Simulation summary

Within r2SCAN+rVV10 with HSE06 band edges, Fm3̄m NaH(100)/F4̄3m CdTe(110) is found to have a valence band offset ΔEv (positive if lower in the substrate) of -1.32 eV and a conduction band offset ΔEc (positive if lower in the substrate) of 2.28 eV.
C2/c Nb₂O₅(100)/I4̄2d CuInSe₂(101) was studied in r2SCAN+rVV10 with HSE06 band edges, where its valence band offset ΔEv (positive if lower in the substrate) equals -3.27 eV and its conduction band offset ΔEc (positive if lower in the substrate) equals 0.0999 eV.
Within r2SCAN+rVV10 with HSE06 band edges, Cmcm TlI(001)/P4₂/mnm SnO₂(100) is found to have a valence band offset ΔEv (positive if lower in the substrate) of 2.28 eV and a conduction band offset ΔEc (positive if lower in the substrate) of 1.68 eV.
Within r2SCAN+rVV10 with HSE06 band edges, Pca2₁ HfO₂(110)/F4̄3m BN(110) is found to have a valence band offset ΔEv (positive if lower in the substrate) of -2.35 eV and a conduction band offset ΔEc (positive if lower in the substrate) of -2.10 eV.
Pnma SrY2O4(001) on F-43m GaAs(110) was studied in r2SCAN+rVV10 with HSE06 band edges, where its valence band offset ΔEv (positive if lower in the substrate) equals -3.06 eV and its conduction band offset ΔEc (positive if lower in the substrate) equals 0.933 eV.
Fm3̄m NdN(100)/Fm3̄m Ar(100), coincidence cell 2 was studied in r2SCAN+rVV10 with HSE06 band edges (remark: 4f levels left out), where its valence band offset ΔEv (positive if lower in the substrate) equals 7.83 eV and its conduction band offset ΔEc (positive if lower in the substrate) equals -2.09 eV.
P4/nmm CaHI(001) on Fm-3m PbSe(100) was studied in r2SCAN+rVV10 with HSE06 band edges, where its valence band offset ΔEv (positive if lower in the substrate) equals -2.09 eV and its conduction band offset ΔEc (positive if lower in the substrate) equals 1.51 eV.
Within r2SCAN+rVV10 with HSE06 band edges, F4̄3m GaP(110)/Fd3̄m C(110), coincidence cell 3 is found to have a valence band offset ΔEv (positive if lower in the substrate) of -0.241 eV and a conduction band offset ΔEc (positive if lower in the substrate) of -3.33 eV.